Simulation summary

We ran DFT-r2SCAN on Y2RhPt in P4/mmm and found that its states at the Fermi level per eV per atom of its element (Y 4d) is 0.43, its states at the Fermi level per eV per atom of its element (Rh 4d) is 0.52 and its states at the Fermi level per eV per atom of its element (Pt 5d) is 0.21.
We ran DFT-r2SCAN on the La-Ni-Pt compound La3Ni2Pt13 in P6/mmm, #191 and found that its states at the Fermi level per eV per atom of its element (La 5d) is 0.22, its states at the Fermi level per eV per atom of its element (La 4f) is 0.056, its states at the Fermi level per eV per atom of its element (Ni 3d) is 0.85 and its states at the Fermi level per eV per atom of its element (Pt 5d) is 0.61.
When Mg5Ag4 in I4/mmm is calculated with DFT-r2SCAN, the states at the Fermi level per eV per atom of its element (Ag 4d) is 0.022.
When the La-Mg-Fe compound La4Mg3Fe2 in P2/m, #10 is calculated with DFT-r2SCAN, the states at the Fermi level per eV per atom of its element (La 5d) is 1.04, the states at the Fermi level per eV per atom of its element (La 4f) is 0.11 and the states at the Fermi level per eV per atom of its element (Fe 3d) is 0.47.